We ran r2SCAN+rVV10 on Mo(C6H6)2 adsorbed on a full inhibitor layer of (dimethylamino)trimethylsilane (bound by SiMe3(NMe2) → SiC5H14N* + ½ H2; 2.0 per nm²) on bare W(110) (1.48 nm² cell) (remark: it binds more strongly between the inhibitors; the adsorbed precursor has a lower state, perhaps behind a barrier) and found that its d_min(H_molecule–H_inhibitor) is 2.25 Å, its z-position of the precursor Mo relative to the top heavy atom of the undisturbed layer is 2.7 Å and its adsorbate net charge from Bader analysis is 0.01 e.

When tetrakis(dimethylamido)hafnium adsorbed on a full inhibitor layer of C6H6 (bound by C6H6 → C6H6*; 2.5 per nm²) on clean ruthenium (0001) surface (lateral cell area: 1.57 nm²) is calculated with r2SCAN+rVV10, the d_min(H_molecule–H_inhibitor) is 2.04 Å, the z-position of the precursor Hf relative to the top heavy atom of the undisturbed layer is 4.2 Å and the adsorbate net charge from Bader analysis is 0.01 e.

We ran r2SCAN+rVV10 on bis(ethylcyclopentadienyl)ruthenium adsorbed on a full inhibitor layer of butylamine (bound by BuNH2 → C4H10N* + ½ H2; 6.1 per nm²), less one molecule per cell, on clean copper (111) surface (lateral cell area: 1.48 nm²) and found that its d_min(H_molecule–H_inhibitor) is 1.97 Å, its z-position of the precursor Ru relative to the top heavy atom of the undisturbed layer is 2.9 Å and its adsorbate net charge from Bader analysis is 0.00 e.

We ran r2SCAN+rVV10 on tricarbonyl(1,3-cyclohexadiene)ruthenium adsorbed on a full inhibitor layer of pyridine (bound by pyridine → C5H4N* + ½ H2; 4.5 per nm²) on bare TiN(100) (1.78 nm² cell) (remark: its electronic state is in doubt) and found that its d_min(H_molecule–H_inhibitor) is 2.17 Å, its z-position of the precursor Ru relative to the top heavy atom of the undisturbed layer is 3.8 Å and its adsorbate net charge from Bader analysis is -0.02 e.